cubic Ti₃TaC₄ [Pm-3m] by DFT-r2SCAN -> atomic volume 10.4 A^3/atom
orthorhombic calcium orthogermanate [Pnma] by DFT-r2SCAN -> formation energy -2.80 eV atom⁻¹
AuCu3-type ScGa₃ by DFT-r2SCAN -> volumetric mass density 6.25 g/cc, cohesive energy 3.65 eV atom⁻¹, density of states at the Fermi level 0.432 per eV per atom
grossite calcium dialuminate, (100) surface plane by DFT-r2SCAN -> surface energy 0.93 J/m2
Ba3Ge4P6 [P21/m] by DFT-r2SCAN -> G-modulus 29 GPa, elastic modulus (E) 73.8 GPa
CdGeN2 [Pna21], (100) surface by r2SCAN+rVV10 -> surface energy 1.70 J/m2
CeNiGa6 [P4/mmm] by DFT-r2SCAN -> critical strain at the ideal tensile strength 16 %, ideal tensile strength in the [001] direction 8.88 GPa
trigonal Fe₂Co₃Ga [P-3m1] by DFT-r2SCAN -> G-modulus 112 GPa, elastic modulus (E) 286 GPa
tetragonal Sr₂NiNbO₆ [I4/m] by DFT-r2SCAN -> G-modulus 67 GPa, elastic modulus (E) 177 GPa
tetragonal nickel ferrite [P4₁22], double counting: following, bands: pbesol, kelvin: 600 by PBEsol+DMFT at 600 K, paramagnetic -> DMFT band gap in the paramagnetic phase 4.29 eV, largest long-lived local moment of the paramagnet along a single axis from dynamical mean-field theory 4.73 μB, largest DMFT instantaneous local moment m_inst along the spin quantisation axis 4.76 μB
monoclinic BaRh₂Si₉ [C2/c] by DFT-HSE06 -> computed smallest direct band-gap energy E_g,dir 0.54 eV
λ-WFe₂, (20-23) surface plane by DFT-r2SCAN -> surface energy 3.04 J/m2
tetragonal AgHg₂AlS₄ [I-42m] by DFT-HSE06 -> computed energy band gap 1.57 eV
Cs3SbS3 [P213] by diffusion Monte Carlo on cohesion (with LDA's fixed nodes) -> E_coh (DMC) 3.16 eV atom⁻¹
Fe2BeSi [I4/mmm] by DFT-r2SCAN -> volumetric mass density 6.24 g/cc, signed distance to the hull of all other phases (positive above) 72 meV/atom, cohesive energy 4.62 eV atom⁻¹, density of states at the Fermi level 0.55 per eV per atom
rhombohedral Na₄(O₂)₃ [R3c] by DFT-HSE06 -> computed energy band gap 0.17 eV